Simulation summary

At the HSE06 (relaxed in HSE06) level, N on O's site in amorphous In-Ga-Zn oxide (In:Ga:Zn = 1:3:2) (mean over sites) (remark: a learned potential made the glass; not checked against measurements, and a related check on crystals missed) shows an effective two-electron correlation energy (U_eff) of 0.02 eV.

According to TASK, a-ZrO$_{2}$/a-Al$_{2}$O$_{3}$ interface with a nearby oxygen vacancy (interface 2, depth 2.0 Å into a-Al$_{2}$O$_{3}$, CN(Al) = 3, CN(Zr) = 1) (remark: one site in one model; includes a wider rearrangement of the stack; not converged with the cell's size; a lower structure may be missing; the same calculation in HSE06 missed its lab check) has a defect effective U parameter centered on charge state +1 of -1.06 eV.

According to HISS, a Ga vacancy near the interface of Al2O3 on GaN(0001) (4.2 Å into the GaN from interface 2 (N-face (000-1) GaN against Al$_{2}$O$_{3}$), site bonded to 4 N) (remark: one site in one model; the same calculation in HSE06 missed its lab check) has a defect effective U parameter centered on charge state -1 of 0.43 eV and a defect effective U parameter centered on charge state -2 of 0.38 eV.

At the TASK level, a-Al$_{2}$O$_{3}$/a-InGaZnO$_{4}$ interface with a nearby oxygen vacancy (z = 0.7 Å into a-InGaZnO$_{4}$ (z = 0 at interface 2), bonding neighbors: 1 Al, 1 Ga, 1 In) (remark: one site in one model; not converged with the cell's size; a lower structure may be missing; the same calculation in HSE06 missed its lab check) shows a defect effective U parameter centered on charge state +1 of -2.30 eV.

At the HSE06 (relaxed in HSE06) level, nitrogen incorporated in place of oxygen in a low-density amorphous InGaZnO$_{4}$ network (mass density 5.53 g/cm³) (4-fold O site, pre-defect In–O distances 2.13/2.16/2.22/2.34 Å) (remark: a learned potential made the glass; not checked against measurements, and a related check on crystals missed; one site in one model) shows an effective two-electron correlation energy (U_eff) of -0.09 eV.

According to HSE06 (relaxed in HSE06), a-In-Ga-Zn-O (In:Ga:Zn = 1:1:2) containing an O_i defect (peroxide site, bond lengths at q = 0: O(1)–Ga 1.96 Å, O(1)–Zn 2.06 Å, O(2)–Ga 1.88 Å, O(2)–Zn 1.93 Å) (remark: a learned potential made the glass; not checked against measurements, and a related check on crystals missed; one site in one model) has an effective two-electron correlation energy (U_eff) of -0.35 eV.

According to HSE06 (relaxed in HSE06), a-In-Ga-Zn-O (In:Ga:Zn = 3:2:1) containing an O_i defect (at a site where it relaxes in charge state 0 to a peroxide ion, with O–In bonds of 2.12 and 2.18 Å on one O and 2.19 and 2.25 Å on the other) (remark: a learned potential made the glass; not checked against measurements, and a related check on crystals missed; one site in one model; includes a lasting rearrangement of the glass) has an effective two-electron correlation energy (U_eff) of -0.73 eV.

At the r2SCAN meta-GGA level, a missing oxygen atom near the interface of o-Hf$_{0.5}$Zr$_{0.5}$O$_{2}$(100) on a-SiO$_{2}$ (interface 1, 4.5 Å deep in orthorhombic Hf$_{0.5}$Zr$_{0.5}$O$_{2}$, 2 bonds to Hf and 1 to Zr) (remark: one site in one model; the same calculation in HSE06 missed its lab check) shows a defect effective U parameter centered on charge state +1 of 0.22 eV.

At the DD-PBE0 level, a-In-Zn-O (In:Zn = 1:2) containing an O_i defect (at a site where it rests at charge 0 as a peroxide ion, with O bonded to Zn at 2.00 Å, Zn at 2.07 Å, In at 2.24 Å, and O bonded to In at 2.19 Å, In at 2.51 Å) (remark: a learned potential made the glass; not checked against measurements, and a related check on crystals missed; a single hole may be bound too weakly; one site in one model; a lower form of another sort isn't counted) shows an effective two-electron correlation energy (U_eff) of -1.48 eV.

According to HISS, a-In-Ga-O (In:Ga = 1:2) containing an O_i defect (site that forms a peroxide in charge state 0, with one O bonded to Ga at 2.00 Å and In at 2.27 Å and the other to Ga at 1.91 and 2.02 Å) (remark: a learned potential made the glass; not checked against measurements, and a related check on crystals missed; a single hole may be bound too weakly; one site in one model) has an effective two-electron correlation energy (U_eff) of -0.14 eV.

At the HISS level, an O vacancy near the interface of amorphous Al$_{2}$O$_{3}$ on the (001) surface of bixbyite In$_{2}$O$_{3}$ (2.4 Å into the bixbyite In2O3 from interface 1, at a site bonded to 4 In) (remark: one site in one model; the same calculation in HSE06 missed its lab check) shows a defect effective U parameter centered on charge state +1 of -0.18 eV.

At the DD-PBE0 level, self-trapped holes (a peroxide at charge +2) in amorphous Ga2O3 (on atoms within a few Å of an O site at the top of the valence band, originally bonded to Ga at 1.78 Å, Ga at 1.78 Å) (remark: a learned potential made the glass; not checked against measurements, and a related check on crystals missed; a single hole may be bound too weakly; one site in one model) shows an effective two-electron correlation energy (U_eff) of -1.17 eV.

At the TASK level, interstitial H near the interface of nitrided SiO2 on the polar faces of 4H-SiC (4.9 Å into the 4H-SiC from interface 1, the Si face, (0001), of 4H-SiC against nitrided SiO2, bonded to 1 C + 1 Si at charge +1, bonded to 2 Si at charge -1) (remark: one site in one model; its depth differs with its charge; the same calculation in HSE06 missed its lab check) shows a defect effective U parameter centered on charge state 0 of -1.88 eV.

At the r2SCAN meta-GGA level, interstitial H near the interface of HfO$_{2}$/SiO$_{2}$ on Si(110) (1.7 Å into the amorphous SiO2 from interface 4, the lower (110) face of Si against SiO2, bonded to 1 O at charge +1, bonded to 2 Hf at charge -1) (remark: one site in one model; the H stays a proton, with its electrons on the stack's own atoms; a charge may be bound only by the small cell; its depth differs with its charge; the same calculation in HSE06 missed its lab check) shows a defect effective U parameter centered on charge state 0 of -1.24 eV.

According to HISS, H interstitial near the m-HfO$_{2}$(001)/a-SiO$_{2}$ interface (depth of 3.4 Å in amorphous SiO$_{2}$ from interface 2, 1 O neighbor(s) in charge state +1, 1 Si neighbor(s) in charge state -1) (remark: one site in one model; its depth differs with its charge; the same calculation in HSE06 missed its lab check) has a defect effective U parameter centered on charge state 0 of -2.86 eV.

At the HSE06 hybrid DFT level, near-interfacial H_i defect in an a-Al$_{2}$O$_{3}$/a-InGa$_{3}$Zn$_{2}$O$_{8}$ stack (depth of 1.9 Å in amorphous Al$_{2}$O$_{3}$ from interface 1, 1 O neighbor(s) in charge state +1, 1 Ga neighbor(s) in charge state -1) (remark: one site in one model; the H stays a proton, with its electrons on the stack's own atoms; its depth differs with its charge; this method missed its lab check) shows a defect effective U parameter centered on charge state 0 of -0.73 eV.